C8H20N6S2 in #9 by r2SCAN+rVV10 => hole mass (at 4° from a) 24 m_e, hole mass (along b) 40 m_e